DFT results

| formula | space group | theory | result |
|---|---|---|---|
| monoclinic AgAuTe2S2 | P2/c, no. 13 | r2SCAN+rVV10 | gold electric field gradient (Vzz) 22.5 ×10²¹ V/m²; Au quadrupolar asymmetry parameter ηQ 0.15; unsigned quadrupole coupling constant (QCC) of Au 297 MHz; highest Au NQR frequency 149 MHz |
| trigonal MgIrF6 | P312, no. 149 | r2SCAN | iridium electric field gradient (Vzz) 46.1 ×10²¹ V/m²; Ir quadrupolar asymmetry parameter ηQ 0.00 |